Calculated properties

Al9BaRh2 (space group #191) was studied in r2SCAN, where its ρ × λ (worst axis) equals 45.0 ×10⁻¹⁶ Ω m².